DFT results

Within r²SCAN, an O atom (bonded to 4 Zn; 3.11 Å from the defect) at an O vacancy holding one H (charge -1; as H on metal; the missing O was bonded to 1 In and 3 Zn; nearest metals Zn at 1.8 Å, Zn at 2.2 Å, In at 2.3 Å, Zn at 2.5 Å and Zn at 3.1 Å) in amorphous In-Zn oxide (In:Zn = 1:5) (remark: such values missed their lab check; a learned potential made the glass; it may ionize in a larger cell; metals trap two of the electrons, and in HSE06 such forms are almost never as stable as charge +1) is found to have a quadrupole coupling C_Q of ¹⁷O of 1.51 MHz and a field-gradient asymmetry η of 0.58.
the gas-phase reaction SiCl3(CH2CH2CH3) + Si(O)(OSiH3)3 → SiCl3(CHCH2CH3) + Si(OH)(OSiH3)3 (second reactant: a molecular model of a non-bridging oxygen, which is an Si-O radical; surface modeled: silica) was studied in ωB97M-V//ωB97X-D3(BJ) (remark: not checked against measurements), where its activation enthalpy at 298 K (from separated reactants, doublet path) equals -22.4 kJ/mol.
Within HSE06, interstitial H in a non-crystalline In-Ga-Zn mixed oxide (In:Ga:Zn = 1:4:1 by moles of metal) (sample #5, 174 atoms) (remark: a learned potential made the glass; the activation energy is too high, to judge by measurements) is found to have a long-range migration barrier from the deepest site (charge +1) of 1.56 eV.
The reaction [C4H9S]* + AlMe2(OiPr) → Me* + [C4H9S]AlMe(OiPr) (AlMe2(OiPr) = isopropoxodimethylaluminium) at a full inhibitor layer of butanethiol (bound by BuSH → C4H9S* + ½ H2; 5.7 per nm²) on clean Ru(0001) (surface cell area 1.57 nm²) was studied in optB88-vdW//r2SCAN+rVV10 (remark: not checked against measurements; from a constrained structure, not a true saddle), where its transition-state energy (relative to the separated reactants) equals 1.80 eV and its activation barrier (from the adsorbed state) equals 2.38 eV.
Within unimolecular rate theory on CCSD(T)//PBE0-D3(BJ), gaseous MoO2Br (10 Pa diluted in 100 Pa N2) (remark: the same calculation in ωB97M-V missed its lab check on main-group rates; a large T1 diagnostic) is found to have a log10 of an upper bound on the total one-step unimolecular decomposition rate in s⁻¹ (100 °C) of -40.0, a log10 of an upper bound on the total one-step unimolecular decomposition rate in s⁻¹ (200 °C) of -29.0, a log10 of an upper bound on the total one-step unimolecular decomposition rate in s⁻¹ (300 °C) of -21.8 and a log10 of an upper bound on the total one-step unimolecular decomposition rate in s⁻¹ (400 °C) of -16.8.
Within r2SCAN with HSE06 band edges, a Zn interstitial in cubic Y2O3 in Ia-3 (remark: a lower state may be missing; the guest may have taken a host atom's site; a further charge may be stable) is found to have a lowest stable charge of -2 e.
Within ωB97M-V//ωB97X-D3(BJ), the gas-phase ion-pair formation e⁻ + nPrSH → CH2CH2SH⁺ (rearranged) + CH3⁻ + e⁻ (parent molecule: 1-propanethiol) (remark: not checked against measurements) is found to have a thermochemical threshold energy at 0 K of 10.35 eV.
Within r2SCAN-D4//ωB97X-D3(BJ), the gas-phase ion-pair dissociation e⁻ + CoI(CO)3 → Co(CO)3⁺ + I⁻ + e⁻ (remark: not checked against measurements; a ground state's spin is unsure) is found to have a thermochemical threshold energy at 0 K of 7.09 eV.
Within transition-state theory on optB88-vdW//r2SCAN+rVV10, tetrakis(dimethylamido)hafnium adsorbed on a full inhibitor layer of diethyl sulfide (bound by Et2S → C2H5S* + C2H5*; 2.7 per nm²), less one molecule per cell, on clean W(110) (in-plane cell area 1.48 nm², pressure of the gas 10 Pa) (remark: not checked against measurements; with estimated vibrations) is found to have a log10 of the equilibrium fractional coverage by the intact molecule, ignoring reactions (250 °C) of -5.4.
The reaction O-[C6H11]* + HfCl4 → O-HfCl3* + [C6H11]Cl at a full inhibitor layer of 3-hexyne (bound by hexyne + H* → C6H11*; 2.7 per nm²) on OH-terminated amorphous TiO2 (4.1 OH nm⁻²) (surface cell area 1.46 nm²) was studied in optB88-vdW//r2SCAN+rVV10 (remark: not checked against measurements; an unconfirmed saddle; one patch of a glass that a learned potential made), where its transition-state energy (relative to the separated reactants) equals 0.13 eV and its activation barrier (from the adsorbed state) equals 1.97 eV.
Within PBEsol, the B1 TiC (001)–FCC Cu (111) contact (stacking from bottom to top, 3:5 coincidence cell, strain ≤ 1.3%, close-packed rows rotated by 14° from one crystal to the next) (remark: the same calculation in r2SCAN missed its lab check; an idealized interface) is found to have a work of adhesion (between the lower TiC and the upper Cu) of 2.18 J/m².
Sc on W's site in 2H-WSe2 in P63/mmc was studied in G₀W₀@r2SCAN + r2SCAN+rVV10 relaxation energies (remark: less sure for a partly filled d or f shell; a charge may not be stable; a doubtful quasiparticle; not converged with the cell's size; not checked against measurements), where its transition level above valence band (-2/-3) equals 1.52 eV.